With r²SCAN, we obtain for tetragonal Rh5Cu (P4/mmm) a free-carrier plasma frequency of 6.87 eV, an RMS Fermi velocity of 4.44 ×10⁵ m/s, an interconnect figure of merit ρλ of 4.90 ×10⁻¹⁶ Ω m², a lowest plasma frequency ω_p of 6.13 eV, a Drude plasma energy (maximum over directions) of 7.21 eV and a resistivity × MFP along the best axis of 4.47 ×10⁻¹⁶ Ω m². With r²SCAN, we obtain for tetragonal Ti2AuIn (P4/mmm) a Ti 3d contribution to N(E_F) in states per eV per Ti atom of 0.84, an Au 5d contribution to N(E_F) in states per eV per Au atom of 0.11, an In 5s contribution to N(E_F) in states per eV per In atom of 0.007 and an In 5p contribution to N(E_F) in states per eV per In atom of 0.25. With HSE, we obtain for orthorhombic Y6BiSe4 (Cmcm) a calculated band gap E_g of 0.00 eV. With r²SCAN, we obtain for tetragonal Ir3Ga2Al (P4/mmm) a DOS(E_F) of 0.24 per eV per atom. Calculations on monoclinic BaCuBS3 (C2/m) with r²SCAN yield a ΔE(VB1–VB2) of 0.19 eV. Calculations on tetragonal Pt12ZnGa3 (P4/mmm) with r²SCAN yield a principal component of the electric field gradient at the zinc site of 0.09 ×10²¹ V/m², an asymmetry parameter of the electric field gradient at Zn of 0.00, a modulus of the zinc nuclear quadrupole coupling e²Qq/h of 0.270 MHz and a max. NQR freq. (Zn) of 0.081 MHz. Calculations on monoclinic TlBiGeS4 (P21/c) with r2SCAN+rVV10 yield an average Bader volume of Tl of 30.1 Å³, an average Bader volume of Bi of 21.9 Å³, an average Bader volume of Ge of 12.1 Å³ and an average Bader volume of S of 28.6 Å³. Calculations on rhombohedral Zr5Al2C3 (R-3m) with r²SCAN yield a K_0 of 142 GPa.